Simulation summary

Cu adatom on Mo(100); DFT-PBEsol; shortest distance to an Mo atom at the transition state of the lowest-barrier hop: 2.49 Å; perpendicular height at the transition state for the most favourable hop, referenced to the clean surface's highest atom: 1.75 Å; Bader charge in the transition state (TS) of the easiest hop: -0.28 e; abs(ms) of the adatom from Hirshfeld partitioning, saddle point of the lowest-barrier hop: 0.00 μ_B